[r²SCAN+rVV10 with HSE06 band edges] ThO2 (111)–Nb (110) interface: electron Schottky barrier = 1.64 eV
[r²SCAN+rVV10] I41/amd Mo2N (001) on top of R-3m Ba3Nb2O8 (0001): minimum distance across the interface d_min = 2.16 angstrom